According to r²SCAN+rVV10, La4PtAsTe2 in P2/m has an absorption of a small sphere in water (400 to 700 nm) of 8.8 μm²/μm³ and an absorption of a small sphere in water (700 to 1350 nm) of 11 μm²/μm³. At the r2SCAN level, Mg3Ag5In in P6_3/mcm shows an interband ε2 (0.5 eV) of 102, an interband ε2 (0.75 eV) of 50, an interband ε2 (1 eV) of 37, an interband ε2 (1.25 eV) of 36, an interband ε2 (1.5 eV) of 35 and an interband ε2 (2 eV) of 18.